1. Rb2NaTa3O9 (P-3m1): HISS+SOC (remark: doubtful) hole eff. mass (directional harmonic avg.) 1.328 m_0
2. Ag2 Be1 Sn1 Te4 (I4̄): optB86b-vdW hole eff. mass (directional harmonic avg.) 0.181 m_0
3. KRbCa2AsSb (P4mm): DFT (r2SCAN) (remark: doubtful) hole eff. mass (directional harmonic avg.) 1.718 m_0
4. CsTlIn2Cl4 (P2/m): DFT (LDA) (remark: doubtful) hole eff. mass (directional harmonic avg.) 1.301 m_0
5. Ag2 S2 Sn1 Te2 Zn1 (Fmm2): hybrid DFT (HSE06) (remark: doubtful: the gap is so narrow that the bands may be inverted) hole eff. mass (directional harmonic avg.) 0.478 m_0
6. K1 Li1 S1 (P4/nmm): DFT-PBEsol (remark: doubtful) hole eff. mass (directional harmonic avg.) 1.098 m_0
7. ordered Ba₀.₅Sr₀.₅CdOS (P3m1): MVS hole eff. mass (directional harmonic avg.) 1.471 m_0
8. ordered CuGa₀.₅Al₀.₅Se₀.₅S₁.₅ (P1): DFT (r2SCAN) hole eff. mass (directional harmonic avg.) 0.554 m_0
9. Fr3At2IBr3Cl3 (Cm): DFT (r2SCAN) (remark: doubtful) hole eff. mass (directional harmonic avg.) 1.485 m_0
10. Cs1 Ge2 K1 Pd1 (P6̄m2): TM (remark: doubtful) hole eff. mass (directional harmonic avg.) 0.466 m_0
11. ordered In₀.₂₅Al₀.₇₅P₀.₅Sb₀.₅ (P3m1): DFT-PBEsol (remark: doubtful: the gap is so narrow that the bands may be inverted) hole eff. mass (directional harmonic avg.) 0.233 m_0
12. Br3 I1 O1 Rb1 Ta1 (P1): HSE06+D3(BJ) (remark: doubtful) hole eff. mass (directional harmonic avg.) 1.017 m_0
13. Hf1 S1 Se5 Sn2 (P3m1): r2SCAN+D3(BJ) hole eff. mass (directional harmonic avg.) 0.556 m_0
14. Au1 P1 Sr2 (Fm3̄m): MS2 hole eff. mass (directional harmonic avg.) 0.179 m_0
15. cubic antiperovskite K₃OBr: WC hole eff. mass (directional harmonic avg.) 1.212 m_0
16. ordered In₀.₈Al₀.₂Sb (I4̄m2): TASK hole eff. mass (directional harmonic avg.) 0.103 m_0
17. RbTlCu2I4 (I222): DFT (r2SCAN) hole eff. mass (directional harmonic avg.) 7.519 m_0, highest Gamma-point phonon wavenumber of the calculated cell 258.4 cm⁻¹
18. O6 Sb1 Sn1 Ta1 (C2): vdW-DF-cx hole eff. mass (directional harmonic avg.) 1.216 m_0
19. Ba2Y2Ag2SeS5 (Cm): DFT (r2SCAN) (remark: doubtful) hole eff. mass (directional harmonic avg.) 0.581 m_0
20. La1 N2 Ta1 Te1 (P4mm): DFT (r2SCAN) (remark: doubtful: the gap is so narrow that the bands may be inverted) hole eff. mass (directional harmonic avg.) 0.373 m_0
21. ordered Zn₀.₅Cd₀.₅Se₀.₂₅S₀.₅Te₀.₂₅ (Cm): DFT (r2SCAN) hole eff. mass (directional harmonic avg.) 0.310 m_0, highest Gamma-point phonon wavenumber of the calculated cell 281.3 cm⁻¹, mixing energy relative to Zn₄SeS₂Te and Cd₄SeS₂Te in the Cm structure 3.422 meV/atom
22. SrBi2Ga2O7 (R32): DFT (r2SCAN) (remark: doubtful) hole eff. mass (directional harmonic avg.) 3.124 m_0
23. Cu1 Rb1 Se1 (P6₃/mmc): OFR2 hole eff. mass (directional harmonic avg.) 0.162 m_0
24. Be1 Hg2 S5 Zn2 (R3m): DFT-PBEsol hole eff. mass (directional harmonic avg.) 0.322 m_0, Voigt–Reuss–Hill shear modulus 25.73 GPa, modulus of elasticity (Hill average) 68.79 GPa, single-crystal elastic constant C11 95.19 GPa, single-crystal elastic constant C12 50.81 GPa
25. I6 K2 Te1 (Fm3̄m): DFT (LDA) (remark: doubtful) hole eff. mass (directional harmonic avg.) 0.800 m_0
26. TaRuAs (F-43m): PBEsol+SOC hole eff. mass (directional harmonic avg.) 0.656 m_0
27. K2TlPO4 (I-42m): DFT (r2SCAN) (remark: doubtful) hole eff. mass (directional harmonic avg.) 4.695 m_0
28. Hg1 Na2 Te2 (I4/mmm): DFT-PBEsol (remark: doubtful) hole eff. mass (directional harmonic avg.) 0.727 m_0
29. YScS3 (C2/m): HSE06+D3(BJ) hole eff. mass (directional harmonic avg.) 0.786 m_0, Voigt–Reuss–Hill shear modulus 24.57 GPa, modulus of elasticity (Hill average) 62.45 GPa, highest Gamma-point phonon wavenumber of the calculated cell 358.4 cm⁻¹, mixing energy relative to Sc₂S₃ and Y₂S₃ in the P3̄m1 structure 15.76 meV/atom, Voigt-Reuss-Hill Poisson ratio ν_VRH 0.271
30. F2 Se1 Sr2 (I4/mmm): MS-PBEl hole eff. mass (directional harmonic avg.) 0.899 m_0
31. Pb2 S2 Se1 Sn1 (P3m1): optPBE-vdW hole eff. mass (directional harmonic avg.) 0.128 m_0, Voigt–Reuss–Hill shear modulus 24.14 GPa, modulus of elasticity (Hill average) 61.04 GPa, single-crystal elastic constant C11 81.79 GPa, single-crystal elastic constant C12 25.65 GPa
32. Al4 As3 In2 P3 (P3m1): DFT-PBEsol hole eff. mass (directional harmonic avg.) 0.278 m_0, Voigt–Reuss–Hill shear modulus 36.32 GPa, modulus of elasticity (Hill average) 93.34 GPa, single-crystal elastic constant C11 125.2 GPa, single-crystal elastic constant C12 51.51 GPa